Calculated properties

Q: What does r²SCAN give for lithium niobate-type GeO3Zn?
A: The position of the strongest infrared absorption band is 421 1/cm, the intensity of the strongest IR band is 1308 km/mol, the total infrared intensity is 3809 km/mol and the highest polar LO phonon frequency is 745 1/cm.

Q: What does r²SCAN+rVV10 and r²SCAN give for CaMg2Sb2 (space group P-3m1, No. 164)?
A: The position of the strongest infrared absorption band is 228 1/cm, the intensity of the strongest IR band is 782 km/mol, the total infrared intensity is 1617 km/mol and the highest polar LO phonon frequency is 265 1/cm.

Task: estimate the r²SCAN result for CuF6MgRh (space group P42nm, No. 102).
Answer: position of the strongest infrared absorption band 456 1/cm, intensity of the strongest IR band 932 km/mol, total infrared intensity 3209 km/mol and highest polar LO phonon frequency 521 1/cm

Q: What does r²SCAN give for As6O11Sr2 (space group P1, No. 1)?
A: The position of the strongest infrared absorption band is 560 1/cm, the intensity of the strongest IR band is 1306 km/mol, the total infrared intensity is 12158 km/mol and the highest polar LO phonon frequency is 876 1/cm.

Q: What does r²SCAN+U and HSE06 give for V2OF5 (space group P1)?
A: The position of the strongest infrared absorption band is 534 1/cm, the intensity of the strongest IR band is 1273 km/mol, the total infrared intensity is 4499 km/mol and the highest polar LO phonon frequency is 866 1/cm.

Q: What does r²SCAN give for Ti3Pt4Sb4 (space group I-42m)?
A: The position of the strongest infrared absorption band is 239 1/cm, the intensity of the strongest IR band is 790 km/mol, the total infrared intensity is 2240 km/mol and the highest polar LO phonon frequency is 276 1/cm.

Q: What does r²SCAN+U and HSE06 give for Mn2ZrF8 (space group I-4)?
A: The position of the strongest infrared absorption band is 500 1/cm, the intensity of the strongest IR band is 1370 km/mol, the total infrared intensity is 3685 km/mol and the highest polar LO phonon frequency is 625 1/cm.

Task: estimate the r²SCAN result for KSi2BO6 (space group P212121).
Answer: position of the strongest infrared absorption band 1007 1/cm, intensity of the strongest IR band 1143 km/mol, total infrared intensity 7933 km/mol and highest polar LO phonon frequency 1175 1/cm

Q: What does r²SCAN+rVV10 and r²SCAN give for Cs2O3Te (space group P321, No. 150)?
A: The position of the strongest infrared absorption band is 715 1/cm, the intensity of the strongest IR band is 1075 km/mol, the total infrared intensity is 1810 km/mol and the highest polar LO phonon frequency is 768 1/cm.

Task: estimate the r²SCAN+rVV10 and r²SCAN result for AsAuS (space group Pca21, No. 29).
Answer: position of the strongest infrared absorption band 299 1/cm, intensity of the strongest IR band 127 km/mol, total infrared intensity 458 km/mol and highest polar LO phonon frequency 367 1/cm

Task: estimate the r²SCAN result for AlBaO5Ta (space group C2/c, No. 15).
Answer: position of the strongest infrared absorption band 552 1/cm, intensity of the strongest IR band 1568 km/mol, total infrared intensity 9452 km/mol and highest polar LO phonon frequency 823 1/cm

Q: What does r²SCAN give for B2LaO6Sc (space group R-3, No. 148)?
A: The position of the strongest infrared absorption band is 1223 1/cm, the intensity of the strongest IR band is 5884 km/mol, the total infrared intensity is 10257 km/mol and the highest polar LO phonon frequency is 1372 1/cm.